First-principles data

1. As2Te3, Cl substituting for Te (3-fold site) in a sheet, 8.33% Cl: optPBE-vdW (remark: doubtful) electron work function 4.6 eV